Calculated properties

DFT-r2SCAN run on amorphous InGaZnO4, In atom (with a share of the trapped electrons; neighbours O at 2.10, 2.13, 2.15 and 2.20 Å; nearest metal Ga at 2.97 Å; 3.29 Å from the defect) at interstitial H (charge -1; as a hydroxyl; nearest metals Zn at 2.4 Å, Ga at 2.4 Å, Zn at 2.7 Å, In at 3.1 Å and In at 3.3 Å) (remark: not checked against measurements; a learned potential made the glass; metals trap two of the electrons, and in HSE06 such forms are almost never as stable as charge +1; includes a lasting rearrangement of the glass; without the cell's charged background, about 0.2 eV higher per unit of positive charge; with the core hole its sign may differ) finished: initial-state chemical shift of the In 1s binding energy from its mean in the defect-free film = 0.18 eV, initial-state In 1s core-level binding energy shift relative to the same atom in the defect-free structure = 0.58 eV